When molybdenum interstitial in amorphous Y<sub>2</sub>Si<sub>2</sub>O<sub>7</sub> (+2 charge state, average over supercells) is calculated with DD-PBE0 on r2SCAN geometries (remark: not checked against measurements; a learned potential made the glass; a lower path may be missing), the diffusion barrier for 10 Å of travel starting at the global-minimum site is 3.36 eV.
We ran DD-PBE0 on r2SCAN geometries on lanthanum interstitial in amorphous ZrO<sub>2</sub> (+3 charge state, average over supercells) (remark: not checked against measurements; a learned potential made the glass; a lower path may be missing) and found that its diffusion barrier for 10 Å of travel starting at the global-minimum site is 6.09 eV.